First-principles data

1. Zr3AsTe3 (space group P3m1): r2SCAN+rVV10 surface energy of the most stable facet and termination 0.87 J/m², Φ (lowest-energy face, lowest-energy termination) 4.87 eV
2. ZrTa3N6 (space group P21/m): r²SCAN surface energy of the most stable facet and termination 1.13 J/m², Φ (lowest-energy face, lowest-energy termination) 4.69 eV
3. Ti6ON5 (space group C2/m): r²SCAN surface energy of the most stable facet and termination 1.46 J/m², Φ (lowest-energy face, lowest-energy termination) 2.58 eV
4. Y5UN6 (space group C2/m): PBEsol surface energy of the most stable facet and termination 1.30 J/m², Φ (lowest-energy face, lowest-energy termination) 2.08 eV
5. Co2ZnGe (space group Fm-3m): r2SCAN+rVV10 surface energy of the most stable facet and termination 1.61 J/m²
6. YCu4Ge2 (space group P4_2/mnm): r²SCAN surface energy of the most stable facet and termination 1.22 J/m², Φ (lowest-energy face, lowest-energy termination) 4.21 eV
7. FeAl6 (space group Cmcm): r²SCAN surface energy of the most stable facet and termination 1.14 J/m²
8. Zr2MnFe3 (space group R-3m): r²SCAN surface energy of the most stable facet and termination 1.74 J/m², Φ (lowest-energy face, lowest-energy termination) 3.79 eV
9. Zr6CoAl2 (space group P-62m): r²SCAN surface energy of the most stable facet and termination 1.76 J/m²
10. Hf2Zr2N3 (space group C2/m): r²SCAN surface energy of the most stable facet and termination 2.03 J/m², Φ (lowest-energy face, lowest-energy termination) 3.47 eV
11. HfTa3C4 (space group Pm-3m): r²SCAN surface energy of the most stable facet and termination 1.75 J/m²
12. Y4Co4Ga (space group C2/m): r2SCAN+rVV10 surface energy of the most stable facet and termination 1.11 J/m²
13. HfWSi (space group Pnma): r²SCAN surface energy of the most stable facet and termination 2.43 J/m²
14. Ba4O3 (space group R-3m): r2SCAN+rVV10 surface energy of the most stable facet and termination 0.55 J/m², Φ (lowest-energy face, lowest-energy termination) 3.52 eV
15. Heusler Fe2MnSi: r²SCAN surface energy of the most stable facet and termination 2.13 J/m², Φ (lowest-energy face, lowest-energy termination) 4.48 eV
16. LiSc2Au3 (space group P-3m1): r²SCAN surface energy of the most stable facet and termination 0.69 J/m², Φ (lowest-energy face, lowest-energy termination) 2.81 eV